diamond cubic Si (space group Fd-3m), Bi on Si's site next to a vacancy of Si, charge -1, spin 1, about C3v symmetry, nucleus: Si with 4 Si at 2.36 to 2.37 Å, 3.92 Å from the atom with the most spin, mean of 6 alike by DFT-HSE06 (remark: the isotropic part lacks core polarization) => weakest principal silicon-29 hyperfine coupling -7.85 MHz, ²⁹Si principal hyperfine coupling constant (intermediate in magnitude) -8.12 MHz, ²⁹Si principal hyperfine coupling constant of largest magnitude -13.9 MHz
alpha-quartz SiO2 (space group P3221), Al on Si's site next to Ga on Si's site, charge -1, spin 1/2, about C1 symmetry, nucleus: Si with 4 O at 1.58 to 1.62 Å, 3.4 Å from the atom with the most spin by DFT-HSE06 (remark: the isotropic part lacks core polarization) => weakest principal silicon-29 hyperfine coupling 0.21 MHz, ²⁹Si principal hyperfine coupling constant (intermediate in magnitude) 1.31 MHz, ²⁹Si principal hyperfine coupling constant of largest magnitude 1.39 MHz
hafnon (HfSiO4), nearest-neighbor P_Si–Y_Hf pair, charge +1, spin 1/2, about Cs symmetry, nucleus: Si with 4 O at 1.59 to 1.69 Å, 1.69 Å from the atom with the most spin by DFT-HSE06 (remark: the isotropic part lacks core polarization) => weakest principal silicon-29 hyperfine coupling 25.5 MHz, ²⁹Si principal hyperfine coupling constant (intermediate in magnitude) 27.4 MHz, ²⁹Si principal hyperfine coupling constant of largest magnitude 29.6 MHz
4H-SiC, nearest-neighbor S_C–F_i pair, 4H polytype, charge 0, spin 1/2, on the hexagonal site of C, about Cs symmetry, nucleus: Si with 4 C at 1.87 to 1.89 Å, 3.12 Å from the atom with the most spin, mean of 2 alike by DFT-HSE06 (remark: probably depends on the cell's size; rough, as it's sensitive to the k-mesh; the isotropic part lacks core polarization) => weakest principal silicon-29 hyperfine coupling -20.5 MHz, ²⁹Si principal hyperfine coupling constant (intermediate in magnitude) -20.8 MHz, ²⁹Si principal hyperfine coupling constant of largest magnitude -24.9 MHz